Calculated properties

Task: estimate the HSE06 result for Pt6ScZn [P4/mmm].
Answer: bulk modulus 226 GPa